A neutral native N interstitial in HfTi5V2N4 in Pm (36-atom simulation cell, with respect to the elemental phases) was studied in BLYP (remark: doubtful: it includes the strain energy of another functional's geometry), where its formation energy E_f equals -2.13 eV. Sc2Se3 in Pnma was studied in PBEsol, where its V/N equals 20.3 Å³/atom. Neutral C in an interstitial position in Zr4InTe8 in R-3m (26-atom simulation cell, with respect to the elemental phases) was studied in r2SCAN-L (remark: doubtful: it includes the strain energy of another functional's geometry), where its formation energy E_f equals 1.48 eV. Ac2Cu2O5(100) in C2/m (d_slab = 12.7 Å) was studied in HISS, where its calculated energy gap equals 0.00 eV. A Mg-for-Cu substitution in BaCuN in P42/mmc (1/8 substitution) was studied in r2SCAN, where its calculated highest occupied to lowest unoccupied eigenvalue gap equals 0.000 eV. NbPd8(100) in I4/mmm (d_slab = 12.4 Å) was studied in HSE06 (remark: doubtful: it includes the strain energy of another functional's geometry), where its specific surface energy equals 1.78 J m-2. Within HISS, Ba3In2O4S2(101) in I4/mmm (d_slab = 8.4 Å) is found to have an ionization potential (IP) of 5.51 eV. A Sc-for-Pb substitution in potassium plumbate in Cmc21 (1/6 substitution) was studied in r2SCAN, where its M_tot per cell equals 1 μB and its maximum atom-resolved spin moment equals 0.730 μB. The (11-20) surface of KN3 in R-3m (4.1 Å film) was studied in PET-OMat-S (machine-learned potential), where its specific surface energy equals 0.14 J m-2. Ba4SbTe2Cl(100) in I4/mmm (d_slab = 3.4 Å) was studied in r2SCAN+D3(BJ)-ATM, where its ionization potential (IP) equals 3.03 eV. V3Cu(010) in Cmmm (d_slab = 7.8 Å) was studied in r2SCAN, where its workfunction equals 4.51 eV. strontium thioaluminate in Cccm was studied in r2SCAN, where its theoretical density equals 2.704 g cm⁻³, its average nearest-neighbor distance ⟨dNN⟩ equals 2.374 Å, its a equals 5.927 Å, its lattice constant b equals 10.56 Å, its c-axis lattice parameter equals 10.59 Å and its average distance from Sr to its 8 nearest neighbors equals 3.152 Å. BaLa5Sb6(010) in C2/m (d_slab = 20.8 Å) was studied in BLYP (remark: doubtful: it includes the strain energy of another functional's geometry), where its specific surface energy equals 0.72 J m-2. A Ta-for-Y substitution (11-fold site) in Y6NiSb2 in P-62m (1/18 substitution) was studied in HSE03 (remark: doubtful), where its M_tot per cell equals 8.259 μB. Within r2SCAN+rVV10, S substituting for O (4-fold site) in Mg2BiPO6 in Cmcm (1 in 24) is found to have a substitutional energy of 3.79 eV. Within PBEsol, Rb2CdSbH in P21/m is found to have a K0 of 15 GPa. Within rMS-RPBEl, YNiGeSi(001) in Cmcm (d_slab = 8.0 Å) is found to have a workfunction of 3.96 eV. In4S3Se2Te in Cm was studied in MS1, where its DOS near EF (about ±0.4 eV) equals 0.063 states/eV per atom. Within PBEsol, a Sb-for-Si substitution (site 3 of 3) in Fe4TiSi3 in P4/mmm (1/12 substitution) is found to have a substitutional energy of 3.40 eV. AgInSeTe(11-20) in R3m (d_slab = 4.4 Å) was studied in PBEsol, where its EA equals 3.96 eV. Within PBEsol, In10N2As5PSb2 in Pm is found to have a V/N of 26.3 Å³/atom. Within r2SCAN+D4, CdAl4As2P2S in Pm is found to have a V/N of 22.0 Å³/atom. Within r2SCAN+SOC, the (110) surface of YbIr in Pm-3m (13.9 Å film) is found to have a workfunction of 3.63 eV. Within r2SCAN+D3(BJ), the (010) surface of Ti3VC2N2 in C2/m (6.0 Å film) is found to have a calculated energy gap of 0.00 eV. La3GaO in R-3m was studied in HSE12, where its DOS near EF (about ±0.4 eV) equals 0.464 states/eV per atom. Within r2SCAN-L, HfNbS2Te2 in P2/m is found to have a DOS near EF (about ±0.2 eV) of 0.547 states/eV per atom. TiW2NbO8(010) in Cmmm (d_slab = 10.3 Å) was studied in SevenNet-0 (machine-learned potential), where its specific surface energy equals 0.91 J m-2. LuPb2(101) in I4/mmm (d_slab = 3.6 Å) was studied in MS-B86bl (remark: doubtful: it includes the strain energy of another functional's geometry), where its specific surface energy equals 0.62 J m-2. In5Ga3Te2Se4S2 in Pm was studied in r2SCANh (remark: doubtful: it includes the strain energy of another functional's geometry), where its energy relative to the composition-weighted average of Ga4TeSe2S and In4TeSe2S in their P2/m forms equals 13.92 meV/atom. Within HSEsol, Sr2Ni2As2N in C2/m is found to have a DOS near EF (about ±0.2 eV) of 0.411 states/eV per atom. Within DD-RSH-CAM, SiC2N4 in Pn-3m (remark: doubtful: the step to a band edge, which was taken from another method's bands, may not hold here) is found to have a calculated energy gap of 7.45 eV. Within HSE06, calcium zinc oxysulfide(11-20) in P63mc (d_slab = 7.5 Å) is found to have a specific surface energy of 0.74 J m-2.